compound, space group, case, theory, remark, result
NdZnAsO, #129, "gap: HSE06, wavelength: 589, thickness: 500", "an independent-particle absorption spectrum (r2SCAN, shifted to HSE06's gap)", 4f levels left out, calculated absorption onset relative to the band gap 1.22 eV; real part of the complex refractive index at 589 nm 3.26; Δn(589 nm) 0.299
AgVWO6, #2, "gap: HSE06, wavelength: 380, thickness: 500", "an independent-particle absorption spectrum (r2SCAN, shifted to HSE06's gap)", -, calculated absorption onset relative to the band gap 0.22 eV; real part of the complex refractive index at 380 nm 2.83; Δn(380 nm) 0.674
GaTe, #160, "gap: HSE06, wavelength: 589, thickness: 500", "an independent-particle absorption spectrum (r2SCAN, shifted to HSE06's gap)", -, calculated absorption onset relative to the band gap 0.79 eV; real part of the complex refractive index at 589 nm 3.25; Δn(589 nm) 0.206
Ca9CdO10, #65, "gap: HSE06, wavelength: 589, thickness: 500", "an independent-particle absorption spectrum (r2SCAN, shifted to HSE06's gap)", -, calculated absorption onset relative to the band gap 0.66 eV; real part of the complex refractive index at 589 nm 1.90; Δn(589 nm) 0.003